Simulation summary

Crystal; Symmetry; Functional; Bulk modulus B0 [GPa]
LaIrIn; P-62m; DFT (r2SCAN); 102